With r²SCAN, we obtain for LaRu3B2 (P6/mmm) a density of states N(E) averaged over approximately EF ± 0.2 eV of 0.641 states/eV per atom, a direction-averaged Drude plasma frequency of 4.569 eV, a Drude ħω_p (ab-plane component) of 4.227 eV, a c-axis Drude plasma frequency of 5.186 eV, a direction-averaged ρλ of 10.57 10⁻¹⁶ Ω m² and a bulk resistivity × MFP, basal plane of 11.70 10⁻¹⁶ Ω m².